Q: What does r2SCAN give for AlInP2 (P-4m2, tetragonal) ((110) biaxial strain, ε = +0.5%)?
A: The E(ε) − E(0) is 0.398 meV per atom and the mean in-plane normal stress in the tension-positive convention is 0.567 GPa.